DFT results

Task: estimate the RPBE+D3(BJ) result for Cs2ClI [P4/mmm].
Answer: computed energy band gap 4.59 eV